InGaZnO$_{4}$ (amorphous, low density, 5.24 g/cm³), O atom (bonded to 2 In and 2 Zn; to 1 In and 2 Zn without the defect; 3.43 Å from the defect) at interstitial H (charge -1; as a hydroxyl; nearest metals Zn at 2.4 Å, Zn at 2.5 Å, Zn at 2.6 Å, In at 3.1 Å and Ga at 3.3 Å) / DFT (r2SCAN) (remark: such values missed their lab check; a learned potential made the glass; metals trap two of the electrons, and in HSE06 such forms are almost never as stable as charge +1; includes a lasting rearrangement of the glass; the sign means little, as η is near 1) / ¹⁷O C_Q -3.51 MHz / electric-field-gradient (EFG) asymmetry η 0.97
non-crystalline In–Ga–Zn oxide with [In]:[Ga]:[Zn] = 2:2:1, O atom (bonded to 1 In and 2 Ga; 3.87 Å from the defect) at interstitial H (charge -1; as H on metal; nearest metals Ga at 1.7 Å, Zn at 1.8 Å, Zn at 2.7 Å, Ga at 3.0 Å and Ga at 3.1 Å) / LAK on r²SCAN geometries (remark: such values missed their lab check; a learned potential made the glass; usually not the lowest form at this charge) / ¹⁷O C_Q 5.46 MHz
amorphous form of In$_{2}$O$_{3}$, O atom (bonded to 4 In; 3.05 Å from the defect) at an O vacancy holding two H (charge +2; as one H on metal and a hydroxyl; the missing O was bonded to 4 In; nearest metals In at 2.1 Å, In at 2.5 Å, In at 2.8 Å, In at 2.9 Å and In at 3.5 Å) / HSE06 on r²SCAN geometries (remark: such values missed their lab check; a learned potential made the glass) / ¹⁷O C_Q 1.70 MHz
a-InZnO (In:Zn = 5:1), O atom (bonded to 4 In; 3.08 Å from the defect) at interstitial H (charge -1; as H on metal; nearest metals In at 1.9 Å, In at 1.9 Å, Zn at 2.8 Å, Zn at 2.9 Å and In at 3.1 Å) / LAK on r²SCAN geometries (remark: such values missed their lab check; a learned potential made the glass; usually not the lowest form at this charge; includes a lasting rearrangement of the glass) / ¹⁷O C_Q 2.67 MHz
amorphous In-Ga-Zn oxide (In:Ga:Zn = 2:1:1), O atom (bonded to 2 In and 1 Zn; to 2 In, 1 Ga and 1 Zn without the defect; 3.82 Å from the defect) at interstitial H (charge +1; as a hydroxyl; nearest metals In at 2.5 Å, Ga at 2.7 Å, In at 2.7 Å, In at 2.8 Å and In at 3.1 Å) / HSE06 on r²SCAN geometries (remark: such values missed their lab check; a learned potential made the glass) / ¹⁷O C_Q 4.83 MHz
non-crystalline In–Ga–Zn oxide with [In]:[Ga]:[Zn] = 3:1:1, O atom (bonded to 2 In and 1 Ga; 2.91 Å from the defect) at an O vacancy holding two H (charge 0; as two H on metals; the missing O was bonded to 2 In and 2 Zn; nearest metals Zn at 1.9 Å, In at 2.2 Å, Zn at 2.5 Å, In at 2.5 Å and Zn at 3.0 Å) / LAK on r²SCAN geometries (remark: such values missed their lab check; a learned potential made the glass) / ¹⁷O C_Q 2.43 MHz
non-crystalline In–Ga–Zn oxide with [In]:[Ga]:[Zn] = 1:3:2, O atom (bonded to 1 In and 2 Ga; 2.97 Å from the defect) at an O vacancy holding one H (charge +1; as H on metal; the missing O was bonded to 1 In, 1 Ga and 2 Zn; nearest metals Ga at 1.7 Å, Zn at 2.1 Å, Zn at 2.3 Å, In at 2.8 Å and Ga at 3.5 Å) / LAK on r²SCAN geometries (remark: such values missed their lab check; a learned potential made the glass) / ¹⁷O C_Q 5.15 MHz
amorphous form of Ga$_{2}$O$_{3}$, O atom (bonded to 3 Ga; 2.85 Å from the defect) at an O vacancy (charge 0; the missing O was bonded to 3 Ga; nearest metals Ga at 1.5 Å, Ga at 1.7 Å, Ga at 2.2 Å, Ga at 3.3 Å and Ga at 3.5 Å) / HSE06 on r²SCAN geometries (remark: such values missed their lab check; a learned potential made the glass) / ¹⁷O C_Q 4.43 MHz
a-InZnO (In:Zn = 1:1), O atom (bonded to 2 In and 2 Zn at 1.96 to 2.37 Å), no defects, quench #2 / LAK on r²SCAN geometries (remark: such values missed their lab check; a learned potential made the glass) / ¹⁷O C_Q 2.40 MHz
amorphous In-Ga-Zn oxide (In:Ga:Zn = 4:1:1), O atom (bonded to 4 In; 3.11 Å from the defect) at interstitial H (charge -1; as a hydroxyl; nearest metals Ga at 2.4 Å, In at 2.6 Å, In at 2.7 Å, In at 2.8 Å and In at 3.2 Å) / DFT (r2SCAN) (remark: such values missed their lab check; a learned potential made the glass; metals trap two of the electrons, and in HSE06 such forms are almost never as stable as charge +1; includes a lasting rearrangement of the glass) / ¹⁷O C_Q 2.59 MHz / electric-field-gradient (EFG) asymmetry η 0.77
non-crystalline In–Ga–Zn oxide with [In]:[Ga]:[Zn] = 3:1:2, O atom (bonded to 4 In at 2.13 to 2.45 Å), no defects, quench #1 / HSE06 on r²SCAN geometries (remark: such values missed their lab check; a learned potential made the glass) / ¹⁷O C_Q 3.11 MHz